{"formula": "α-quartz SiO2", "sg": "P3221", "case": "C on O's site next to interstitial F, in its lowest form at each charge", "xc": "HSE06", "remark": "not checked against measurements", "transition level above valence band (+1/0) [eV]": 2.34, "pressure coefficient of the transition level's height above the valence band (+1/0) [meV/GPa]": 33, "pressure coefficient of the transition level's depth below the conduction band (+1/0) [meV/GPa]": 72}
{"formula": "gas-phase dissociation SiF(OMe)⁺ → SiF⁺ + OCH3", "xc": "ωB97M-V//ωB97X-D3(BJ)", "remark": "not checked against measurements", "dissociation energy at 0 K [eV]": 2.60}
{"formula": "loss of CO from gas-phase W(CO)(NO)⁺ to form W(NO)⁺", "xc": "ωB97M-V//ωB97X-D3(BJ)", "remark": "not checked against measurements; unsure, as CCSD(T) disagrees; a ground state's spin is unsure; spin-contaminated", "dissociation energy at 0 K [eV]": 2.12}
{"formula": "aqueous-phase B–F bond cleavage in [B(OH)3-F]⁻ by H2O with assistance from HF", "case": "3 further explicit waters, etchant at 1 mol/L, an alternative to the lowest path found, dissociative path", "xc": "PBE0-D3(BJ)/SMD//B3LYP-D4", "remark": "this method missed its lab check", "Gibbs energy barrier at 25 °C (largest rise from the reactants or any minimum reached first) [kJ/mol]": 34.1}
{"formula": "a-Si3N4 with an areal density of 4.3 per nm² for NH2 and 4.3 per nm² for NH", "case": "reaction N-H* + HfI4 → N-HfI3* + HI at a full inhibitor layer of acetic acid (bound by AcOH + NH2* → C2H3O2* + NH3; 4.3 per nm²), 1.16 nm² surface unit cell", "xc": "rev-vdW-DF2//r2SCAN+rVV10", "remark": "not checked against measurements; its edge-sharing tetrahedra may be unusually reactive; one patch of a glass that a learned potential made; the slab has a lower form", "transition-state energy (relative to the separated reactants) [eV]": 0.69, "activation barrier (from the adsorbed state) [eV]": 1.73, "shift of the transition-state energy by the inhibitor (inhibited less uninhibited surface, each at its best site) [eV]": 1.80, "reaction energy (from the separated reactants to the adsorbed products) [eV]": 0.10, "reaction energy (from the separated reactants to the separated products) [eV]": 0.11}
{"formula": "atomic C coadsorbed with 5.9 preadsorbed I atoms per nm² on Ru(0001)", "case": "1.02 nm² surface supercell", "xc": "rev-vdW-DF2", "remark": "this method missed its lab check on clean surfaces", "formation energy (against CH4(g) and H2(g)) [eV]": 1.78, "change in adsorption energy from the clean surface (positive if weaker) [eV]": 0.67}
{"formula": "amorphous InGaZnO_x (In/Ga/Zn molar ratio 4/2/3)", "case": "Ga atom (bonded to 4 O at 1.80 to 1.92 Å), non-defective cell, melt-quench realization 1", "xc": "r2SCAN with semicore states", "remark": "such values missed their lab check; a learned potential made the glass", "quadrupole coupling C_Q of ⁷¹Ga [MHz]": 21.6}
{"formula": "Co at the Σ11 (113)[1-10] symmetric tilt grain boundary in fcc Cu", "case": "substituting for Cu, 1.18 solute atoms per nm²", "xc": "LDA + Landauer transport", "remark": "the same calculation in r2SCAN missed its lab check on pure metals' clean boundaries; the solute hardly binds there; the solute's site lies off the boundary plane; the functionals differ widely on the added resistance; what a magnetic solute adds depends strongly on the functional; may not be converged", "specific resistance of one spin channel alone (spin up) [fΩ m²]": 0.150, "specific resistance of one spin channel alone (spin down) [fΩ m²]": 0.495}
{"formula": "gas-phase dissociation BCl2(NHMe)⁻ → BCl(NHMe) + Cl⁻", "xc": "ωB97M-V//ωB97X-D3(BJ)", "remark": "not checked against measurements; the ion is at best metastable; a dipole-bound anion wouldn't show in this basis", "dissociation energy at 0 K [eV]": 0.97}
{"formula": "Ge", "sg": "Fd-3m", "case": "ordered alloy with Si on 1 of 8 Ge sites, neutral Ge7Si cell of symmetry P-43m, in shear on (111) along [11-2], other stresses relaxed", "xc": "PBEsol", "remark": "not checked against measurements; earlier instabilities weren't tested", "ideal shear strength (first peak of the true stress) [GPa]": 4.97, "engineering shear strain at the peak stress [%]": 24.5, "change in the ideal shear strength from the pure host's [%]": 4.6}
{"formula": "vapor-phase ligand metathesis of Ir(CH2CHCH2)(CO)3 with BH3 giving IrH(CO)3 and BH2CH2CHCH2", "xc": "ωB97M-V//ωB97X-D3(BJ)", "Eckart tunneling factor at the highest transition state (100 °C)": 1, "Eckart tunneling factor at the highest transition state (200 °C)": 1, "Eckart tunneling factor at the highest transition state (300 °C)": 1, "Eckart tunneling factor at the highest transition state (400 °C)": 1}
{"formula": "Si0.5Ge0.5(001) 2×1, H-covered, strained to Si, −2.0%", "case": "reaction SiCl2(g) + H* → SiHCl2* (insertion in a surface bond) at a surface Si atom, surface cell area 2.36 nm²", "xc": "transition-state theory on r2SCAN+rVV10", "remark": "not checked against measurements; one random arrangement of the alloy", "log10 of the rate constant of crossing the barrier in s⁻¹ (from the adsorbed state, 800 °C)": 9.5, "log10 of the rate constant of crossing the barrier in s⁻¹ (from the adsorbed state, 1000 °C)": 9.9}